With r2SCAN, we obtain for monoclinic Cr2 O6 Y1 Zr1(010) surface [P2_1, no. 4] an E_surf of 1.00 J m-2.
Calculations on HgGa2S2 [P3m1] with r2SCAN+rVV10 yield a computed Eg (direct) of 1.34 eV.
Calculations on ScCo2Pt [P4mm] with r2SCAN yield a heat of formation of -0.54 eV per atom.
Calculations on orthorhombic Bi3 Sc3 Si4 [Pmm2, no. 25] with r2SCAN+rVV10 yield a net magnetization of 0.00 μ_B/atom.
Calculations on rhombohedral Mn3 Mo1 O6 [R3, no. 146] with r2SCAN yield a net magnetization of 0.00 μ_B/atom.
With HSE06, we obtain for trigonal bismuth uranate [P-3m1, no. 164] a computed energy gap of 2.68 eV.
Calculations on tetragonal Be1 P1 [P4_2/mnm, no. 136] with r2SCAN+rVV10 yield a net magnetization of 0.00 μ_B/atom.
With r2SCAN, we obtain for monoclinic K3 Mg2 Mn4 P9 Zn6 [Cm, no. 8] a heat of formation of -0.54 eV per atom.
Calculations on Ni4AlSi3 [P-6m2] with PBEsol, harmonic yield a softest optical mode frequency at q = 0 in GGA-PBEsol (negative if unstable) of 65 1/cm, a PBEsol wavenumber of the highest mode at q = 0 with no LO-TO correction of 406 1/cm, a lowest phonon frequency at cell-doubling q-points (PBEsol, negative if imaginary) of -6 1/cm and a PBEsol highest phonon frequency ω_max of 434 1/cm.
Calculations on monoclinic Ba4 Co1 Fe1 N4 [P2_1/m, no. 11] with r2SCAN yield a D_calc of 5.30 g/cm³, a crystal binding energy relative to isolated atoms of 4.25 eV per atom and an electronic density of states at the Fermi level N(EF) of 0.117 per eV per atom.
With r2SCAN, we obtain for monoclinic Cr1 Cu2 O4 V1(11-1) surface [P2/m, no. 10] a valence band maximum below the vacuum level of 4.20 eV.
With diffusion Monte Carlo on cohesion (with LDA's fixed nodes), we obtain for orthorhombic Ba3 P4 [Fdd2, no. 43] a diffusion Monte Carlo cohesive energy of 3.84 eV per atom.
With r2SCAN, we obtain for rhombohedral Ca2 Fe2 N5 Ta1 [R-3m, no. 166] a net magnetization of 0.00 μ_B/atom.
Calculations on orthorhombic K1 O6 Si2 V1 [Pnma, no. 62] with r2SCAN+U+rVV10 yield a max. atomic moment of 1.41 μB, a μ0M of 0.00 T and an energy gain of the FM state over the most stable alternative spin configuration of -56 meV per magnetic atom.
With r2SCAN+rVV10, we obtain for VWN3 [Pca21] a D_calc of 9.62 g/cm³, an E_compound − E_competing phases of 88 meV atom⁻¹ and a crystal binding energy relative to isolated atoms of 6.35 eV per atom.
Calculations on CaPtGa2O5 [Cmcm] with r2SCAN yield a D_calc of 6.01 g/cm³, an E_compound − E_competing phases of 47 meV atom⁻¹ and a crystal binding energy relative to isolated atoms of 5.06 eV per atom.
Calculations on rhombohedral Ge1 Li1(11-23) surface [R-3m, no. 166] with r2SCAN yield an E_surf of 0.42 J m-2.
Calculations on monoclinic osmium(VI) oxide [P2_1/c, no. 14] with r2SCAN+rVV10 yield a volume per atom of 11.4 Å3/atom.
Calculations on triclinic Fe2 Ge1 O5 [P-1, no. 2] with r2SCAN+U yield a net magnetization of 0.00 μ_B/atom.
Calculations on the (031) surface of MnAl2 [Immm] with r2SCAN yield an E_surf of 1.30 J m-2.
With r2SCAN+U, we obtain for orthorhombic Cu1 O6 Os2 [Immm, no. 71] a G-modulus of 107 GPa and a Young's modulus of elasticity of 275 GPa.
Calculations on orthorhombic Ba2 N1 O3 Ru1 [Immm, no. 71] with r2SCAN yield a max. atomic moment of 0.40 μB, a μ0M of 0.00 T, a magnitude of the spin polarisation of the Fermi-level density of states of 0.00 % and an energy gain of the FM state over the most stable alternative spin configuration of -12 meV per magnetic atom.
Calculations on rhombohedral Co1 Li2 [R-3m, no. 166] with r2SCAN yield a bulk elastic modulus of 50 GPa.
Calculations on orthorhombic Cr2 Ge1 N1 [Cmcm, no. 63] with r2SCAN yield a max. atomic moment of 2.28 μB, a μ0M of 0.00 T, a magnitude of the spin polarisation of the Fermi-level density of states of 0.00 % and an energy gain of the FM state over the most stable alternative spin configuration of -122 meV per magnetic atom.
Calculations on rhombohedral Mg1 O2 V1 [R-3m, no. 166] with r2SCAN+U yield an energy gain ΔE of the spin-spiral (SS) state vs. the lowest collinear state of 8.8 meV per magnetic atom, a magnitude of the spin-spiral wave vector q of 401 ° per nm, a pitch length of the magnetic spiral of 9 Å and a spin-spiral turn angle between the closest neighbors that turn, measured from collinear alignment of 60 °.
Calculations on tetragonal Ag1 As1 Cu2 S4 [I-42m, no. 121] with r2SCAN yield a D_calc of 4.68 g/cm³, an E_compound − E_competing phases of 21 meV atom⁻¹ and a crystal binding energy relative to isolated atoms of 3.41 eV per atom.
With r2SCAN+rVV10, we obtain for Sr2TiSiO6 [Fm-3m] a volume per atom of 10.7 Å3/atom.
With r2SCAN, we obtain for orthorhombic As4 Ba1 Co1 Fe3 K1 [Ccc2, no. 37] a volume per atom of 21.1 Å3/atom.
With r2SCAN, we obtain for RuIrSn6 [P-1] a volume per atom of 22.5 Å3/atom.
With r2SCAN+rVV10, we obtain for tetragonal Ga2 K1 Sb1 Se2(101) surface [P-4m2, no. 115] an E_surf of 0.47 J m-2.
Calculations on HfTiF7 [Amm2] with r2SCAN+U yield a D_calc of 4.43 g/cm³.
With r2SCAN+rVV10, we obtain for monoclinic F1 Re3 Se4 [C2/m, no. 12] a bulk elastic modulus of 46 GPa.